Calculated properties

hybrid DFT (HSE06) predicts that a C–Ca defect pair (CN–CaAl) in AlN (in its lowest form at each charge) (remark: not checked against measurements) has a variation in defect formation energy with Fermi level at the top of the valence band, charge state -1, isotropic volume change of -1.5% of 316 meV, a variation in defect formation energy with Fermi level at the top of the valence band, charge state -1, isotropic volume change of +1.5% of -312 meV, a strain-induced shift in formation energy under -2% in-plane biaxial strain on (001), q = -1, E$_F$ = E$_{VBM}$ of 983 meV, a strain-induced shift in formation energy under +2% in-plane biaxial strain on (001), q = -1, E$_F$ = E$_{VBM}$ of -1023 meV, a formation energy at -1% strain under [100] uniaxial stress relative to the unstrained crystal, charge state -1, energetically most favourable orientation, Fermi level at the valence band maximum of 179 meV and a formation energy at +1% strain under [100] uniaxial stress relative to the unstrained crystal, charge state -1, energetically most favourable orientation, Fermi level at the valence band maximum of -186 meV.
LAK on r²SCAN geometries gives a Zn atom (bonded to 5 O; 3.92 Å from the defect) at an O vacancy (charge +2; the missing O was bonded to 2 In and 2 Zn; nearest metals In at 1.8 Å, Zn at 2.0 Å, Zn at 2.3 Å, In at 3.0 Å and Ga at 3.3 Å) in amorphous 2:3:1 indium-gallium-zinc oxide (remark: such values missed their lab check; a learned potential made the glass) a C_Q (e²qQ/h) of ⁶⁷Zn of 20.9 MHz.
rev-vdW-DF2 predicts that an ordered monolayer of C6H6O (R-OH → RO* + H*, R = phenyl, H* on a surface anion) on bare β-Ga2O3(010) (4.37 molecules per nm², 3 per cell) (remark: this kind of calculation missed its lab check; such tilts were far too large) has an average inclination of the tails to the substrate normal of 19 degrees.
r²SCAN on HSE06 geometries predicts that a S–W defect pair (SO–WHf) in monoclinic HfO$_2$ [#14] (charge -1, spin 3/2, on the O site with 3 Hf at a mean 2.08 Å, about C1 symmetry, nucleus: S with 1 W at 2.29 Å and 2 Hf at 2.40 to 2.49 Å, part of the defect, 2.29 Å from the atom with the most spin) has a C$_Q$(³³S) of -4.42 MHz and a net spin within the atom's Voronoi cell of 0.084 electrons.
B3LYP-D4/C-PCM gives the intermediate in the aqueous cleavage of the Si-O bond of Si(OH)3-OC2H5 (a cluster model of deposited SiO2) by H3PO4 (3 further explicit waters, etchant at 1 mol/L, associative path; at this point: adduct) a distance between the central Si and the leaving O of 1.984 angstrom.
DFT (PBEsol) predicts that randomly distributed substitutional W on Rh sites in RhAl [#221] (2.8 per 100 lattice sites, or 6% of the Rh sites) has an RMS atomic displacement from lattice sites of 0.04 angstrom and a largest principal strain against the perfect crystal at equal volume, in any cell, uncertain by up to 2 points of 0.3 %.
LAK with a full core hole on r²SCAN geometries predicts that an O atom (neighbours Ga at 1.83 Å (which has 4 O), Ga at 1.91 Å (5 O), In at 2.07 Å (6 O)) in amorphous In-Ga-Zn oxide (In:Ga:Zn = 2:1:1) (defect-free, quenched sample 6, 1 eV broadening, energy scale calibrated to ZnO's measured peak) (remark: not checked against measurements; a learned potential made the glass) has a X-ray absorption cross-section σ at O K-edge peak 1 of 2 of 1.46 Mb and an O K-edge absorption cross section at the 2nd of 2 peaks of 0.66 Mb.
DFT (r2SCAN) gives Hf on Si's site next to a vacancy of O in α-quartz SiO2 [P3221] (charge +2, atom: O with 3 Si at 1.77 to 1.84 Å, 1.8 Å from the defect) a QTAIM atomic charge of O in the ground state of -1.65 e and a shift in the QTAIM atomic charge of O from its value in the defect-free crystal of -0.03 e.
r²SCAN+rVV10//rev-vdW-DF2 gives adsorbed AlCl₃ → adsorbed AlCl₂ + adsorbed Cl on Al/Sc-terminated Al₃Sc(111) bearing 2.5 acac ligands per nm² (2.03 nm² cell, acac: acetylacetonate) (remark: the same calculation in rev-vdW-DF2 missed its lab check on clean surfaces' barriers; the barrier may be too high, as the path starts above the reactants' lowest state; the clean surface's cell may differ in width) a transition-state energy relative to that on the clean surface, both referenced to the gas phase of 0.63 eV.
RPBE//rev-vdW-DF2 predicts that the reaction Ir(hfac)(CO)2* + O* → Ir(CF3C(O)CC(CF3)O)(CO)2* + OH* on Ir(100) (hfac: hexafluoroacetylacetonate) (remark: this method puts whole depositions too far uphill) has a reaction energy with each species adsorbed separately of -0.36 eV.
r²SCAN+rVV10 predicts that the band of the skeletal bend at CH bonded to two C and Ru (mixed with the skeletal bend at Ru bonded to two C and 9 Ru; bend of CH bonded to two C and Ru; the higher in wavenumber of 2 such; one mode per cell) at the reacting site before the step C5H5* → C5H4* + H* (earlier: Cp is adsorbed alone) on bare Ru(0001) (1.0 nm² cell) has a proportion of the band due to the named motion of 55 %.
HSE06 on r²SCAN geometries predicts that a Zn atom (bonded to 4 O; 3.71 Å from the defect) at an O vacancy (charge +2; the missing O was bonded to 2 Ga and 2 Zn; nearest metals Ga at 2.1 Å, Zn at 2.2 Å, Zn at 2.5 Å, Ga at 2.6 Å and Ga at 3.4 Å) in amorphous 1:2:1 indium-gallium-zinc oxide (remark: such values missed their lab check; a learned potential made the glass; the sign means little, as η is near 1) has a C_Q (e²qQ/h) of ⁶⁷Zn of -16.9 MHz.